Calculated properties

1. CH3CH2I adsorbed on Ru(0001) precovered with 0.6 cymene per nm², 1.59 nm² cell, cymene: p-cymene: rev-vdW-DF2 Bader charge on the adsorbate (net) 0.08 e, ΔWF on adsorption -0.44 eV, wavenumber of the stiffest harmonic adsorbate mode 3035 cm⁻¹
2. RuCp2 adsorbed on bare zinc-blende ZnS(110), coverage 0.82 per nm², intact: r²SCAN+rVV10 Bader charge on the adsorbate (net, positive for electron loss) 0.05 e, ΔE_vac on adsorption -0.73 eV
3. H* on Si-terminated NbSi2(10-12) pre-covered with 9.8 H nm⁻², 1.53 nm² cell: rev-vdW-DF2 Bader charge on the adsorbate (net) -0.59 e, ΔWF on adsorption -0.03 eV, wavenumber of the stiffest harmonic adsorbate mode 1493 cm⁻¹
4. HBr adsorbed on AlN(0001), F-terminated at θ = 3/4 with respect to top Al, coverage 1.00 per nm², intact: r²SCAN+rVV10 (remark: the slab has an unscreened polarization field; at best metastable, as a reacted form is lower in r2SCAN+rVV10; a bond of the surface opens) Bader charge on the adsorbate (net, positive for electron loss) 0.03 e, ΔE_vac on adsorption 0.59 eV
5. CH3CH(CH3)OH adsorbed on C6H6-precovered Mo(110) with 1.7 C6H6 per nm², 1.75 nm² cell: rev-vdW-DF2 Bader charge on the adsorbate (net) -0.09 e, ΔWF on adsorption -0.37 eV, wavenumber of the stiffest harmonic adsorbate mode 3277 cm⁻¹
6. IrF6(ads) on H-precovered Ir(211) with an H areal density of 5.5 × 10^14 cm⁻², 1.09 nm² cell: rev-vdW-DF2 Bader charge on the adsorbate (net) -1.09 e, ΔWF on adsorption 1.44 eV, wavenumber of the stiffest harmonic adsorbate mode 639 cm⁻¹
7. MoO2Br adsorbed on Si-terminated Mo3Si(110) with 20.7 × 10¹⁴ atoms/cm² of predeposited Si, 1.35 nm² cell: rev-vdW-DF2 (remark: the surface itself rearranges; the layer rearranges into a lower form than its reference; an adsorbed state may be short-lived; the layer is metastable) Bader charge on the adsorbate (net) -1.82 e, ΔWF on adsorption 0.44 eV, wavenumber of the stiffest harmonic adsorbate mode 612 cm⁻¹
8. Ru(acac)3 adsorbed on Al-terminated RuAl(100) precovered with 1.9 CH3CH(CH2)CH3 per nm², 1.61 nm² cell, acac: acetylacetonate: rev-vdW-DF2 Bader charge on the adsorbate (net) -2.48 e, ΔWF on adsorption -0.32 eV, wavenumber of the stiffest harmonic adsorbate mode 3100 cm⁻¹
9. Ni(acac)2 adsorbed on Ni/Si-terminated NiSi(111) precovered with 2.6 H per nm², 1.54 nm² cell, acac: acetylacetonate: rev-vdW-DF2 Bader charge on the adsorbate (net) -2.71 e
10. Ni(tmeda) adsorbed on Al-terminated NiAl(100), tmeda: tetramethylethylenediamine: rev-vdW-DF2 Bader charge on the adsorbate (net) -1.67 e, change in work function due to adsorption of one adsorbate per 1.0 nm² -1.59 eV, wavenumber of the stiffest harmonic adsorbate mode 3048 cm⁻¹
11. B2H6/GaN(0001) with NH2 and NH3 on the top-layer Ga atoms in a 3:1 ratio, coverage 0.95 per nm², intact: r²SCAN+rVV10 (remark: the slab has an unscreened polarization field) Bader charge on the adsorbate (net, positive for electron loss) -0.02 e, ΔE_vac on adsorption 0.07 eV
12. SiH3_ad on the Si termination of tetragonal WSi2(112) already bearing Cl adatoms at an areal density of 8.0 nm⁻², 1.24 nm² cell: rev-vdW-DF2 (remark: the surface itself rearranges; the layer has a lower arrangement that the search missed; may include a further rebuilding of the surface) Bader charge on the adsorbate (net) -0.16 e, ΔWF on adsorption -0.31 eV, wavenumber of the stiffest harmonic adsorbate mode 2227 cm⁻¹
13. SiFCH3 on the Mo/Si-terminated (110) surface of tetragonal MoSi2: rev-vdW-DF2 Bader charge on the adsorbate (net) -0.04 e, change in work function due to adsorption of one adsorbate per 1.25 nm² -0.03 eV, wavenumber of the stiffest harmonic adsorbate mode 3021 cm⁻¹
14. Co(CH3C(O)CC(CH3)O)(acac)2 adsorbed on Co/Si-terminated CoSi2(110), acac: acetylacetonate: rev-vdW-DF2 (remark: some starts fell apart, so it may be short-lived) Bader charge on the adsorbate (net) -3.54 e, change in work function due to adsorption of one adsorbate per 1.62 nm² -1.23 eV, wavenumber of the stiffest harmonic adsorbate mode 3111 cm⁻¹
15. adsorbed Ti(CH3)Cl3 on the Si-terminated (111) surface of C54-phase TiSi2 at a preadsorbed Si coverage of 8.8 atoms nm⁻², 1.36 nm² cell: rev-vdW-DF2 Bader charge on the adsorbate (net) -0.27 e, ΔWF on adsorption 0.37 eV, wavenumber of the stiffest harmonic adsorbate mode 3050 cm⁻¹
16. ZrHCpCl2 adsorbed on Al-terminated D023-ZrAl3(110): rev-vdW-DF2 Bader charge on the adsorbate (net) -1.11 e, change in work function due to adsorption of one adsorbate per 1.47 nm² -0.14 eV, wavenumber of the stiffest harmonic adsorbate mode 3166 cm⁻¹
17. Ni(tmeda)(CH3)Cl adsorbed on Al-terminated Ni2Al3(10-11), tmeda: tetramethylethylenediamine: rev-vdW-DF2 (remark: a bond is so stretched that an adsorbate may be little more than its pieces) Bader charge on the adsorbate (net) -2.78 e, change in work function due to adsorption of one adsorbate per 1.93 nm² -0.73 eV, wavenumber of the stiffest harmonic adsorbate mode 3055 cm⁻¹
18. Ti(N(CH3)2)2Cl2 adsorbed on Al-terminated γ-TiAl(110) precovered with 6.6 H per nm², 1.37 nm² cell: rev-vdW-DF2 (remark: the layer rearranges into a lower form than its reference) Bader charge on the adsorbate (net) -1.70 e, ΔWF on adsorption -0.22 eV, wavenumber of the stiffest harmonic adsorbate mode 3035 cm⁻¹
19. O3 adsorbed on a bare anatase TiO2(001) slab, coverage 0.78 per nm², intact: r²SCAN+rVV10 (remark: the real surface's reconstruction is left out; the surface is metastable, as it has a lower form; at best metastable, as a reacted form is lower in r2SCAN+rVV10; a bond of the surface opens) Bader charge on the adsorbate (net, positive for electron loss) -0.59 e, ΔE_vac on adsorption 0.55 eV
20. EtOH adsorbed on fluorinated α-Al2O3(0001), with 5.1 terminal F and 5.1 bridging F per nm², coverage 0.73 per nm², intact: r²SCAN+rVV10 (remark: a bond of the surface opens) Bader charge on the adsorbate (net, positive for electron loss) 0.02 e, ΔE_vac on adsorption -1.32 eV
21. SiMe2(NMe2)2 adsorbed on 4H-SiC(0001), with one H on each top Si atom, coverage 1.02 per nm², intact: r²SCAN+rVV10 Bader charge on the adsorbate (net, positive for electron loss) -0.01 e, ΔE_vac on adsorption -0.14 eV
22. Me2NH/GaP(110) (clean surface), coverage 0.80 per nm², intact: r²SCAN+rVV10 Bader charge on the adsorbate (net, positive for electron loss) 0.11 e, ΔE_vac on adsorption -0.81 eV
23. pyridine adsorbed on fluorinated bixbyite Y2O3(111), with 9.3 F per nm², coverage 0.52 per nm², intact: r²SCAN+rVV10 (remark: one of several forms of this termination) Bader charge on the adsorbate (net, positive for electron loss) 0.05 e, ΔE_vac on adsorption -0.68 eV
24. CF2C(O)CC(CF3)O adsorbed on Al/Cu-terminated η2-CuAl(001) (axes b < c < a): rev-vdW-DF2 Bader charge on the adsorbate (net) -2.50 e, change in work function due to adsorption of one adsorbate per 1.48 nm² 0.79 eV, wavenumber of the stiffest harmonic adsorbate mode 1462 cm⁻¹